First-principles data

r2SCAN meta-GGA gives O-vacancy defect near the interface between SiO2 and Si(001) (5.9 Å into the amorphous SiO2 from interface 1, total charge 0, reaction: Si-Si + HCl → Si-Cl + H-Si) (remark: one path at one site in one model; may include a change elsewhere in the stack; not checked against measurements) an initial-state energy on the reaction path, measured from the bare neutral site and isolated HCl of 0.37 eV, a relative energy of the transition state (zero: separated neutral site and HCl gas molecule) of 2.31 eV and an energy change from the isolated neutral site and gaseous HCl to the final state of 0.79 eV.